Simulation summary

At the r²SCAN level, rutile-type RhO₂ shows a ρλ along the worst axis of 16.2 ×10⁻¹⁶ Ω m² and a current spin polarisation P of -33 %.
At the r²SCAN+rVV10 level, Cs₃Pa₃ZrTe₈ in #166 shows a Zr quadrupolar coupling magnitude of 1.79 MHz and a highest NQR transition frequency for Zr of 0.536 MHz.
At the GW (G0W0 from r²SCAN) level, Zn₂GaO₂N in #36 shows a theoretical minimum direct energy gap of 2.99 eV, a spectral weight of the quasiparticle peak at the VBM of 0.76, a quasi-particle pole strength at the conduction band bottom of 0.81, a theoretical electronic band gap E_g with SOC included of 2.99 eV and a theoretical E_g^dir (with SOC) of 2.99 eV.
According to r²SCAN, Ba₃HfF₁₀ in #63 has a n(Ba 5p) per atom summed over filled states of 5.9, a Ba 5p-band center vs. VBM (occupied states) of -8.33 eV, a n(Hf 5d) per atom summed over filled states of 1.4, a Hf 5d-band center vs. VBM (occupied states) of -2.66 eV, a n(F 2p) per atom summed over filled states of 5.7 and a F 2p-band center vs. VBM (occupied states) of -1.24 eV.